Simulation summary

LAK gives AsCdPSn in I2₁2₁2₁ (remark: doubtful: it includes the strain energy of another functional's geometry) a ΔEf of -0.20 eV atom⁻¹.
optB86b-vdW predicts that Zr2VTa in R-3m (remark: not the ground state) has a total magnetic moment per atom of 0.00 Bohr magnetons per atom.
HISS gives La₃STe₂ in P-3m1 a DOS within ~0.2 eV of EF of 0.519 states/eV per atom, a polycrystalline shear modulus in the Voigt-Reuss-Hill approximation of 29.51 GPa, a VRH Young's modulus of 77.36 GPa, a single-crystal elastic constant C11 of 106.5 GPa, a single-crystal elastic constant C12 of 38.25 GPa and a single-crystal elastic constant C13 of 59.05 GPa.
HSE06 predicts that Al₃Ru₂ in I4/mmm (sheared by +2.25% between the [100] and [001] axes) (remark: without LO-TO splitting) has a highest Γ-point phonon frequency of 422 1/cm.
WC predicts that KS₃Sn in P-1 (-1.5% (001) biaxial strain) has a calculated min. direct gap of 1.335 eV.
GGA-PBEsol predicts that AgHf₂NZr in P4/mmm has a single-crystal elastic constant C33 of 326.8 GPa, a single-crystal elastic constant C44 of 72.15 GPa, an unscreened plasma energy averaged over polarisation directions of 4.097 eV, a Drude ħω_p (ab-plane component) of 3.990 eV, a Drude plasma energy ħω_p along the c axis of 4.304 eV and a ρ × λ (directional average) of 14.33 10⁻¹⁶ Ω m².
r2SCAN+D3(BJ)-ATM predicts that GaOSc₂Zr in P4/mmm has a calculated E_gap of 0.00 eV.
HSE06 gives AuGaIn₂O₆ in P-1 (keeping the ScIn₂AuO₆ lattice) a calculated E_gap of 2.60 eV.